At the DFT (PBEsol) level, Fe2PtPd (P4/mmm) shows a mean density of states in a window of roughly ±0.2 eV centred on EF of 0.659 states/eV per atom, a Fermi-surface average of vF of 4.573 10⁵ m/s, a spin polarization near the Fermi level of -41.88 % and a largest local spin magnetic moment μ_spin of 2.925 μ_B. At the vdW-DF-cx level, CdNSe2S (P-1, triclinic) shows a mean density of states in a window of roughly ±0.4 eV centred on EF of 0.186 states/eV per atom. Experiment gives ZnSiAs2 (I-42d) a band gap of 1.74 eV (chalcopyrite, 300 K). According to evGW0@PBEsol, chalcopyrite zinc silicon arsenide has a calculated bandgap of 1.4 eV. According to DFT (PBEsol), Rb2LiIrI6 (P-3m1, trigonal) has a bulk modulus B0 of 9 GPa. At the DFT (r2SCAN) level, Sc2N (P63mc) (+1.2% biaxial strain in the (11-20) plane) shows a mean density of states in a window of roughly ±0.2 eV centred on EF of 0.725 states/eV per atom, a strain energy Es of 3.323 meV/atom and a direction-averaged in-plane stress σip (positive for tension) of 2.655 GPa. According to DFT (PBEsol), ScNi4Cu (F-43m, cubic) (under 4 GPa pressure) (remark: without LO-TO splitting) has a top zone-centre optical mode of 423 cm⁻¹. According to LAK, CaPt3Cu2 (P6/mmm) has a heat of formation of -0.6 eV atom⁻¹. According to hybrid DFT (HSE06), Ta2NbCN2 (Imm2, orthorhombic) has a heat of formation of -1.0 eV atom⁻¹. At the DFT (PBEsol) level, Ga5P2AsBi2 (C2, monoclinic) shows a heat of formation of -0.2 eV atom⁻¹. According to DFT (PBEsol), LiCa4P3N6 (Im-3m, cubic) has an atomic volume of 14 A^3/atom. Experimentally, PbO (Pbcm) has a band gap of 2.8 eV (massicot). At the DFT (LDA) level, beta-lead monoxide shows a calculated bandgap of 1.8 eV. At the DFT (r2SCAN) level, B2 RuAl (Pm-3m) (-3% uniaxial strain along [111]) shows a mean density of states in a window of roughly ±0.2 eV centred on EF of 0.730 states/eV per atom, a Fermi-surface average of vF of 5.935 10⁵ m/s, a Drude plasma energy ħω_p averaged over directions of 8.090 eV, an ab-plane unscreened plasma frequency of 8.046 eV, a Drude plasma frequency for light polarized along c of 8.177 eV and a product of resistivity and electron mean free path, averaged over directions of 5.565 10⁻¹⁶ Ω m². At the r2SCAN+SOC level, Li3CeBi2 (P-3m1, trigonal) ((10-10) biaxial strain, ε∥ = +1.5%, ε⊥ = 0) shows a magnetic moment per atom of 0.2 Bohr magnetons per atom. According to DFT (PBEsol), BaScCuTe3 (Cmcm) has a bulk modulus B0 of 44 GPa. At the optB86b-vdW level, KAg2AsCl6 (R-3, rhombohedral) shows a calculated minimum direct energy gap of 3.009 eV. At the DFT (PBEsol) level, ordered Si0.5Ge0.1Sn0.4 (R3m, rhombohedral) shows a lowest optical phonon frequency at Γ (imaginary shown as negative) of 37.75 cm⁻¹.